Calculations on an ultrathin sheet of molybdenum sulfide MoS2 with non-SCC DFTB+LJ (tight binding) yield a lowest optical phonon at the zone centre (negative if imaginary) of 480.0 cm⁻¹. Calculations on tetragonal W-Ru-Co compound WRu2Co (P4/mmm) with DFT (PBE) yield a lowest optical phonon at the zone centre (negative if imaginary) of 114.2 cm⁻¹. With SevenNet-l3i5 (machine-learned potential), we obtain for monoclinic As1 Li6 Nb1 O8 (P2) a lowest optical phonon at the zone centre (negative if imaginary) of 90.22 cm⁻¹. Calculations on trigonal Te (P3121) (-1.5% biaxial strain in the (11-20) plane) with DFT-LDA yield a lowest optical phonon at the zone centre (negative if imaginary) of 78.16 cm⁻¹. Calculations on rhombohedral ordered Ta0.5Nb0.5C (R-3m) ((0001) plane strained biaxially by +3%, remaining dimensions unchanged) with DFT (PBE) yield a lowest optical phonon at the zone centre (negative if imaginary) of 71.02 cm⁻¹. With PET-OMAD-S (machine-learned potential), we obtain for VWO5 (I4mm) a lowest optical phonon at the zone centre (negative if imaginary) of -186.3 cm⁻¹. Calculations on Sc3AlN4 (Pmmm) (+1.5% biaxial strain in the (100) plane) with DFT-LDA yield a lowest optical phonon at the zone centre (negative if imaginary) of -46.07 cm⁻¹. With PET-OMAD-S (machine-learned potential), we obtain for Hg5SSe4 (I-4m2) a lowest optical phonon at the zone centre (negative if imaginary) of 13.26 cm⁻¹.